Simulation summary

HSE06 ΔSCF on r2SCAN+rVV10 geometries run on amorphous HfO2 with 6.7 OH per nm², S atom (bonded to 2 O, and to O of the surface) of intact adsorbed SO2, coverage 0.84 per nm² (remark: its lab check passed, but had no case like this; one small patch, and a learned potential made the glass) finished: core-level S 2p3/2 binding energy (from the vacuum level of the adsorbate-free surface, calibrated to one measured line) = 171.44 eV
PBEsol ΔSCF on HSE06 geometries run on Al2O3/Al0.25Ga0.75N(0001) stack, added S atom (bonded to 1 Al at 2.24 Å and 2 Ga at 2.26 Å; 0.6 Å into the Al0.25Ga0.75N from the interface at the N face (000-1) of Al0.25Ga0.75N) at an N dangling bond (backed by two Ga and one Al) with S in place of the N (charge 0; 0.6 Å into the Al0.25Ga0.75N from the interface at the N face (000-1) of Al0.25Ga0.75N) in a stack (remark: atoms' shifts narrowly missed their lab check; one small model of the interface; the glass has partly ordered) finished: core-level S 2p3/2 binding energy (from the valence band maximum of Al0.25Ga0.75N, calibrated to one measured line) = 160.77 eV
PBEsol ΔSCF on r2SCAN+rVV10 geometries run on α-cristobalite SiO2(101) with 2.4 OSiMe3 and 2.4 OH per nm², S atom (in F3S; bonded to 3 F, and to C of the surface) of reacted SF4 (split into CH3F3S (with CH3 from the slab, with no bond to the surface) and F (on Si)), coverage 0.61 per nm² (remark: its lab check passed, but had no case like this; one of several forms of this termination; other products may be lower) finished: core-level S 2p3/2 binding energy (from the vacuum level of the adsorbate-free surface, calibrated to one measured line) = 173.10 eV
r2SCAN ΔSCF on r2SCAN+rVV10 geometries run on Si0.5Ge0.5(100) with Si–OH and Ge–H on every dimer, alternating sides along the dimer row, S atom (in F4S, which has no bond to the surface; bonded to 4 F) of reacted SF6 (split into F4S (with no bond to the surface) and 2 × F (on Si)), coverage = 0.82/nm2 (remark: its lab check passed, but had no case like this; one random arrangement of the alloy; other products may be lower; less sure, as electrons probably drifted into a level that the hole pulls down; a charge-transfer final state, so the main line may lie higher) finished: core-level S 2p3/2 binding energy (from the vacuum level of the adsorbate-free surface, calibrated to one measured line) = 173.52 eV
r2SCAN ΔSCF on r2SCAN+rVV10 geometries run on rutile SnO2(110) bearing terminal and bridging OH at 4.7 and 4.7 nm⁻² respectively, S atom (in SH; bonded to H, and to Sn of the surface; accepting 2 H bonds from O, donating an H bond to O) of the adsorbed product of the step OH* + H2S → SH* + H2O, coverage = 0.78/nm2 (remark: its lab check passed, but had no case like this; the product may have lower forms) finished: core-level S 2p3/2 binding energy (from the vacuum level of the adsorbate-free surface, calibrated to one measured line) = 167.36 eV
r2SCAN ΔSCF on r2SCAN+rVV10 geometries run on hydroxylated α-Al2O3(0001), with 15.3 bridging OH per nm², S atom (in a molecule with no bond to the surface; bonded to H and C; accepting an H bond from O, donating an H bond to O) of intact adsorbed PhSH, coverage 0.73 per nm² (remark: its lab check passed, but had no case like this) finished: core-level S 2p3/2 binding energy (from the vacuum level of the adsorbate-free surface, calibrated to one measured line) = 167.90 eV